near-interfacial V_In defect with one H atom added, a-HfO2 on a-In2O3, 3.0 Å into the amorphous In2O3 from interface 1; HSE06 hybrid DFT (remark: one site in one model; a metastable level; the glass itself may hold the carrier; includes a wider rearrangement of the stack; its depth differs with its charge; this method missed its lab check); ε(+2/+1) − E_VBM, a-In2O3: 1.54 eV